DFT results

Compound  System  Theory  Remark  Segregation energy at the most stable site, relative to a substitutional site in bulk W (negative = favorable segregation) [eV]
ruthenium solute at the Σ3[1-10](112) symmetrical tilt grain boundary in body-centered cubic tungsten  one solute atom per 0.74 nm²  r²SCAN  this method missed its lab check  -0.63